DFT results

1. rhombohedral AlLaO3, fluorine interstitial, in the most stable geometry along its diffusion pathway: HSE06 hybrid DFT (remark: rough, as the host's stress is far from linear; depends on the cell's size; a rival form or path lies close; not checked against measurements) min eig(Pij), elastic dipole tensor, q = +1, EF − E_VBM = 0 (positive for expansion) 8.7 eV, middle eigenvalue of the elastic dipole tensor, charge state +1, EF at the valence band maximum (positive for lattice expansion) 16.1 eV, maximum eigenvalue of the elastic dipole tensor Pij for q = +1 and EF = E_VBM (positive = expansive) 27.4 eV
2. amorphous form of Ga2O3, O atom (neighbours Ga at 1.81 Å (which has 4 O), Ga at 1.86 Å (5 O), Ga at 2.08 Å (4 O); 2.18 Å from the defect) at an O vacancy (charge 0; the missing O was bonded to 3 Ga; nearest metals Ga at 1.4 Å, Ga at 1.7 Å, Ga at 2.3 Å, Ga at 3.0 Å and Ga at 3.6 Å): r2SCAN meta-GGA (remark: such values missed their lab check; a learned potential made the glass) C_Q(¹⁷O) 4.12 MHz, asymmetry parameter η of the electric field gradient tensor 0.67
3. reaction Ti(CH3)Cl3* → TiCl3* + CH3* on Al-terminated γ-TiAl(110) precovered with 3.7 CH3CH(CH2)CH3 per nm², slab area 1.37 × 10⁻¹⁴ cm² per cell: r²SCAN+rVV10//rev-vdW-DF2 (remark: the same calculation in rev-vdW-DF2 missed its lab check on clean surfaces' barriers; the saddle has no imaginary mode on a rigid slab; the layer rearranges into a higher form than its reference, and a lower one may exist; may include a further rebuilding of the surface; any barrier to entering the layer is left out; the slab's lower magnetic state isn't used) apparent activation energy relative to the gas-phase reactant 0.15 eV
4. adsorbed CH3N(CH3)CH2C(CH3)O on dmap-precovered (2.4 nm⁻²) Al/Ni-terminated NiAl(110), 1.64 nm² cell, dmap: 1-dimethylamino-2-propoxide: r²SCAN+rVV10//rev-vdW-DF2 (remark: the same calculation in rev-vdW-DF2 missed its lab check on clean surfaces; the layer has a lower arrangement that the search missed; the clean surface's cell may differ in width; it binds differently on the clean surface) weakening of adsorption relative to the clean surface (positive if weaker) 1.35 eV
5. the reaction N2H4* → NH2NH* + H* on Mo(110) precovered with 1.1 C6H6 per nm², 1.75 nm² cell: harmonic transition-state theory on rev-vdW-DF2 (remark: this method missed its lab check on clean surfaces' barriers; any barrier to entering the layer is left out) log10 of the unblocked reaction probability per gas-surface encounter at 300 °C (no blocking by the layer) 0.0
6. amorphous Ga-Zn oxide (Ga:Zn = 1:5), O atom (bonded to 4 Zn; 2.98 Å from the defect) at an O vacancy holding one H (charge +1; as H on metal; the missing O was bonded to 4 Zn; nearest metals Zn at 1.8 Å, Zn at 1.9 Å, Zn at 2.6 Å, Zn at 2.7 Å and Zn at 3.1 Å): r2SCAN meta-GGA (remark: not checked against measurements; a learned potential made the glass; without the cell's charged background, about 0.2 eV higher per unit of positive charge; with the core hole its sign may differ) initial-state O 1s core-level binding energy shift relative to the O average in the defect-free film 0.22 eV, initial-state O 1s core-level binding energy shift relative to the same atom in the defect-free structure 0.19 eV
7. a-Ga-Zn-O (cation ratio Ga:Zn = 5:1), O atom (bonded to 3 Ga; 2.38 Å from the defect) at interstitial H (charge -1; as H on metal; nearest metals Ga at 1.7 Å, Ga at 1.9 Å, Ga at 2.7 Å, Ga at 3.3 Å and Ga at 3.4 Å): HSE06 on r²SCAN geometries (remark: such values missed their lab check; a learned potential made the glass; usually not the lowest form at this charge) C_Q(¹⁷O) 5.73 MHz
8. Hf (P63/mmc), Mn on Hf's site at the I2 stacking fault on (0001): r2SCAN meta-GGA (remark: this method missed its lab check) Δγ per 1% of sites (dilute random solution estimate) -9.5 mJ/m²
9. first intermediate along the pathway for aqueous Ge–Si cleavage by HF in SiGe modeled as the Ge(SiH3)(OH)F-SiH3 cluster, 3 further explicit waters, etchant at 1 mol/L, associative path; at this point: adduct: ωB97M-V/SMD//B3LYP-D4 Ge-Si WBO (bond to leaving group) 0.94, central Ge atomic charge (IAO) 0.93 e, leaving Si atom charge (IAO) 0.41 e
10. bond-breaking step that turns adsorbed C2H5 into adsorbed C2H4 plus hydrogen adatom on Hf/N-terminated HfN(100): r²SCAN+rVV10//rev-vdW-DF2 (remark: not checked against measurements) ΔEr (each adsorbed species calculated separately) 0.09 eV
11. near-interface Ge dangling bond with two Si and one Ge back-bonds at SiO2 on strain-relaxed Si0.25Ge0.75(001), 0.9 Å into the Si0.25Ge0.75 from interface 1, total charge 0, reaction: Ge-H + H2O → Ge-OH + H2: HSE06 hybrid DFT (remark: one path at one site in one model; not checked against measurements) transition-state energy ETS referenced to the isolated neutral passivated dangling bond and H2O(g) 1.85 eV
12. a-InGaZnO (In:Ga:Zn = 1:1:2), O atom (neighbours Ga at 1.85 Å (which has 4 O), Ga at 1.92 Å (4 O), In at 2.10 Å (6 O); 2.37 Å from the defect) at interstitial H (charge -1; as H on metal; nearest metals Ga at 1.7 Å, Zn at 1.8 Å, Zn at 2.3 Å, Ga at 2.4 Å and Ga at 3.5 Å): HSE06 on r²SCAN geometries (remark: such values missed their lab check; a learned potential made the glass; usually not the lowest form at this charge) C_Q(¹⁷O) 5.49 MHz, asymmetry parameter η of the electric field gradient tensor 0.39
13. antipolar Pbca phase of HfO2 with Er substituted on 6.25% of the cation sites and 1.56% of the O sites vacant for charge compensation, film constrained in plane to the (111) net of the polar phase, biaxially strained by -2%, own lowest-energy orientation, alloy modeled by one Hf30Er2O63 SQS: r²SCAN+rVV10 average Bader charge of Er 2.21 e, average Bader charge of Hf 2.72 e, average Bader charge of O -1.37 e
14. a-In-Ga-O (cation ratio In:Ga = 1:1), Ga atom (bonded to 4 O; 2.62 Å from the defect) at an O vacancy with one H 2.1 Å away (charge -1; as H on metal; the missing O was bonded to 2 In and 1 Ga; the metals nearest to the vacant site are Ga at 1.6 Å, In at 2.0 Å, In at 2.2 Å, In at 3.7 Å and Ga at 3.7 Å): r2SCAN meta-GGA (remark: such values missed their lab check; a learned potential made the glass; it may ionize in a larger cell; metals trap two of the electrons, and in HSE06 such forms are almost never as stable as charge +1) ⁷¹Ga C_Q -19.4 MHz, asymmetry parameter η of the electric field gradient tensor 0.83
15. a-InGaZnO (In:Ga:Zn = 5:1:3), O atom (bonded to 2 In, 1 Ga and 1 Zn; 3.59 Å from the defect) at an O vacancy with one H 2.5 Å away (charge -1; as H on metal; the missing O was bonded to 2 In, 1 Ga and 1 Zn; the metals nearest to the vacant site are In at 1.8 Å, In at 1.9 Å, In at 2.7 Å, In at 3.3 Å and Ga at 3.6 Å): r2SCAN meta-GGA (remark: not checked against measurements; a learned potential made the glass; it may ionize in a larger cell; metals trap two of the electrons, and in HSE06 such forms are almost never as stable as charge +1; without the cell's charged background, about 0.2 eV higher per unit of positive charge; with the core hole its sign may differ) initial-state O 1s core-level binding energy shift relative to the O average in the defect-free film 0.35 eV, initial-state O 1s core-level binding energy shift relative to the same atom in the defect-free structure -0.06 eV
16. CH3C on Ir(100): RPBE//rev-vdW-DF2 (remark: the same calculation in rev-vdW-DF2 missed its lab check) reaction energy of formation from gaseous CH4 and gaseous H2 1.32 eV
17. SiO2(0001) (α-quartz, bare, siloxane termination), reaction ZrCp(NMe2)3 → Zr(C5H5)(NMe2)2* + NMe2* (dissociative adsorption), simulation box cross-sectional area: 1.44 nm2: rev-vdW-DF2//r²SCAN+rVV10 (remark: r2SCAN+rVV10 missed its lab check on barriers; another bond may react more easily; may be largely strain; the saddle may be that of another motion) backward barrier from an intermediate 0.06 eV
18. WSi2 (tungsten silicide) (I4/mmm), antimony diffusing by the vacancy mechanism, on the Si sublattice, in a pair with one Si vacancy: PBEsol on r²SCAN geometries (remark: not checked against measurements; activation energies built on it missed their lab check) migration energy in the (001) plane 1.05 eV, upper-bound activation energy for migration in three dimensions 1.87 eV, highest saddle-point energy for solute jumps, relative to the most stable solute–vacancy pair 0.90 eV
19. the gas-phase dissociative ionization e⁻ + NbF4(OiPr) → NbF3(OiPr) + F⁺ + 2 e⁻: PBE0-D3(BJ)//ωB97X-D3(BJ) (remark: not checked against measurements) minimum energy thermochemically required for the reaction at 0 K 22.70 eV
20. the reactant complex of the gas-phase abstraction Al(N(CH3)2)3 + Br → Al(CH3NCH2)(N(CH3)2)2 + HBr, doublet: ωB97M-V//ωB97X-D3(BJ) (remark: not checked against measurements) ΔH_298 with respect to the isolated reactants -184.0 kJ/mol
21. (110)-oriented silicon with hydrogen surface termination outside the reaction site, band of the bend of SiH bonded to three Si (8 modes per cell) at the reacting site after the step GeCl4(g) → GeCl3* + Cl* (at two bonded surface atoms (bare Si and bare Si)), computational cell 1.3 nm² in area: rev-vdW-DF2 (remark: not checked against measurements; the product may have lower forms) per-cell infrared absorption intensity for light polarized normal to the surface 3.4 km/mol
22. HfC (hafnium carbide) (Fm-3m), interstitial aluminum (Al_i) diffusion: PBEsol on r²SCAN geometries (remark: not checked against measurements) 3D migration barrier 2.12 eV, formation energy of the highest transition state for Al migration, referenced to bulk Al 8.57 eV
23. an In dangling bond (backed by two As and one O) near the interface of Al2O3 on In-terminated InAs(001), 0.5 Å into the InAs from interface 2, the lower cation-terminated (001) face of InAs against Al2O3, Fermi level at the VBM of InAs, against H2 molecules: HSE06 hybrid DFT (remark: one site in one model; not checked against measurements) defect formation energy with the hydrogen-passivated site as the starting structure, charge 0 0.19 eV
24. interstitial Si near the interface of Si4O5N2 on Si(001), 1.2 Å into the Si from interface 1, bonded to 1 N + 1 O + 1 Si at charge +2, bonded to 1 N + 3 Si at charge 0, Fermi level at the VBM of Si, against Si: r2SCAN meta-GGA (remark: one site in one model; not checked against measurements) formation energy for a defect charge of +2 2.77 eV, formation energy for a defect charge of +1 2.89 eV, formation energy for a defect charge of 0 3.00 eV